Calculated properties

Q: What does PBEsol give for a neutral oxygen interstitial (O_i) in MAX-phase Ti2AlN (calculated in a cell of 32 atoms)?
A: The maximum host-atom displacement is 0.359 Å.

Q: What does r2SCAN give for a neutral H interstitial in TiTaMo2Si8 (space group C222) (24-atom cell)?
A: The maximum host-atom displacement is 0.236 Å.

Q: What does PBEsol give for a neutral hydrogen interstitial (H_i) in trigonal Se (space group P3221) (calculated in a cell of 27 atoms)?
A: The maximum host-atom displacement is 0.320 Å.

Q: What does PBEsol give for a neutral copper interstitial (Cu_i) in zinc blende HfC (space group F-43m) (calculated in a cell of 32 atoms)?
A: The maximum host-atom displacement is 0.124 Å.

Q: What does r2SCAN+D3(BJ) give for a neutral H interstitial in PtTe2 (space group P-3m1) (27-atom cell)?
A: The maximum host-atom displacement is 0.483 Å.

Q: What does PBEsol give for a neutral fluorine interstitial (F_i) in monoclinic ZnWO4 (calculated in a cell of 24 atoms)?
A: The maximum host-atom displacement is 0.724 Å.

Task: estimate the PBEsol result for a neutral H interstitial in rutile SnO2 (space group P42/mnm) (24-atom cell).
Answer: maximum host-atom displacement 0.388 Å

Q: What does PBEsol give for a neutral Si vacancy (next to 1 C) in CSi3 (space group P3m1) (36-atom cell)?
A: The maximum host-atom displacement is 0.493 Å.

Task: estimate the LDA result for a neutral rubidium self-interstitial (Rb_i) in tetragonal RbBr (space group P4/mmm) (32-atom supercell at +1% (001) epitaxial strain).
Answer: maximum host-atom displacement 1.057 Å

Q: What does PBEsol give for a neutral lithium self-interstitial (Li_i) in rhombohedral KLiBi2O6 (space group R3) (calculated in a cell of 30 atoms)?
A: The maximum host-atom displacement is 0.307 Å.

Q: What does PBEsol give for a neutral boron interstitial (B_i) in fluorite-type CoSi2 (space group Fm-3m) (calculated in a cell of 48 atoms) (remark: doubtful: a reported test of magnetic order or of stability may not show what is said of it)?
A: The maximum host-atom displacement is 2.300 Å.

Q: What does r2SCAN give for a neutral aluminum self-interstitial (Al_i) in hexagonal InAl3C3 (space group P-6m2) (calculated in a cell of 28 atoms)?
A: The maximum host-atom displacement is 0.241 Å.

Q: What does PBE give for a neutral O interstitial in MnS (space group I-4m2) (32-atom cell)?
A: The maximum host-atom displacement is 0.338 Å.

Q: What does PBE+D3(BJ) give for a neutral copper interstitial (Cu_i) in trigonal Mo2SSeTe2 (space group P3m1) (calculated in a cell of 24 atoms)?
A: The maximum host-atom displacement is 0.098 Å.

Task: estimate the PBEsol result for a neutral oxygen monovacancy (V_O) (next to 1 Nb) in orthorhombic ScPb2NbO6 (space group Amm2) (calculated in a cell of 30 atoms).
Answer: maximum host-atom displacement 0.444 Å

Task: estimate the PBEsol result for a neutral oxygen self-interstitial (O_i) in sapphire (Al2O3) (calculated in a cell of 40 atoms).
Answer: maximum host-atom displacement 0.732 Å

Q: What does PBEsol give for a neutral oxygen monovacancy (V_O) (site 2 of 6) in orthorhombic Hf2ZrTaO8 (space group Amm2) (calculated in a cell of 24 atoms)?
A: The maximum host-atom displacement is 0.328 Å.

Q: What does LDA give for a neutral lanthanum monovacancy (V_La) in rhombohedral LaCo2Ge (space group R-3m) (calculated in a cell of 32 atoms)?
A: The maximum host-atom displacement is 0.226 Å.

Task: estimate the PBEsol result for a neutral aluminum monovacancy (V_Al) (6-fold site) in orthorhombic TbAl4 (space group Imma) (calculated in a cell of 30 atoms).
Answer: maximum host-atom displacement 0.152 Å

Task: estimate the r2SCAN result for a neutral Pd interstitial in Y2Pd2Pb (space group P4/mbm) (30-atom cell).
Answer: maximum host-atom displacement 0.556 Å

Q: What does PBE give for a neutral lithium interstitial (Li_i) in monoclinic K2Pt4Se3S3 (space group Cm) (calculated in a cell of 24 atoms)?
A: The maximum host-atom displacement is 0.140 Å.

Q: What does PBE give for a neutral carbon interstitial (C_i) in monoclinic ordered Hf0.75Zr0.25N (space group Cm) (calculated in a cell of 40 atoms)?
A: The maximum host-atom displacement is 1.505 Å.

Task: estimate the r2SCAN result for a neutral H interstitial in NbO (space group Pm-3m) (24-atom cell).
Answer: maximum host-atom displacement 0.004 Å

Q: What does PBEsol give for a neutral Ga interstitial in GaAlP2 (space group P-4m2) (32-atom cell)?
A: The maximum host-atom displacement is 0.118 Å.